Ta3NbS8 in P-3m1 by r²SCAN+SOC (remark: doubtful: it includes the strain energy of another functional's geometry) → E_f -1.20 eV per atom
monoclinic BiSb5Se2Te7 in Cm, two-dimensional (2D) nanosheet, 1-layer slab by HSE06@PBE → calculated Eg^dir 1.242 eV
rock-salt aluminum arsenide in Fm-3m, (001) slab, 10.5 Å thick layer by DFT (PBEsol) → workfunction 4.87 eV
orthorhombic Ga2Al2P3As in Amm2 by DFT (PBE) → lattice parameter a 3.937 Å, unit-cell edge length b 7.871 Å, c 11.11 Å
hexagonal RhCo in P-6m2, (11-20) slab, 9.3 Å thick layer by DFT (PBE) → magnetic moment 1.35 μB/atom
tetragonal PtNiSi in I-4m2 by DFT (PBEsol) → K0 209 GPa
wurtzite cadmium sulfide in P6_3mc, (10-10) slab, 7.2 Å thick layer by PBE0@PBE → calculated Eg^dir 3.240 eV [experiment: bulk CdS (P63mc): band gap 2.4 eV (bulk)]
GaSb in I-4m2, (100) surface, 13.9 Å film by DFT (PBE) → workfunction 4.20 eV [experiment: GaSb (F-43m): work function 4 eV (single crystal, (100) face, p-type)]
orthorhombic NiTiO2Br2 in Pmm2, two-dimensional (2D) nanosheet, 2 ML by rev-vdW-DF2 → magnetic moment 0.33 μB/atom
In in P63/mmc, (0001) surface, 19.0 Å film by DFT (PBEsol) → N(E) within ~0.2 eV of EF 0.493 states/eV per atom
tetragonal VAuZn2 in P4/mmm, (110) slab, 7.7 Å thick layer by DFT (PBEsol) → N(E) within ~0.2 eV of EF 0.539 states/eV per atom
orthorhombic Mg5ZnCdSe7 in Imm2, neutral Cd interstitial, calculated in a cell of 28 atoms by r2SCAN meta-GGA → calculated maximum bandgap in the neighbourhood of the Fermi energy 0.362 eV, calculated gap between the highest occupied and lowest unoccupied levels 0.206 eV
trigonal ordered Cd0.5Mg0.5Te in P3m1, (11-20) slab, 9.3 Å thick layer by HSE06@PBE → calculated electronic band gap 2.67 eV
Pt2GeSi in Pmc21 by DFT (PBE) → E_f -0.55 eV per atom
orthorhombic Cu2ZnO4 in Fddd, neutral Cu on the Zn site, vs. pure elements, 28 atoms/cell by SevenNet-l3i5 (machine-learned potential) → E_f 1.96 eV
hexagonal CuAl2SiN4 in P-6m2, (11-20) slab, 7.9 Å thick layer by DFT (PBE) (remark: doubtful: it includes the strain energy of another functional's geometry) → γ_surf 1.44 J/m^2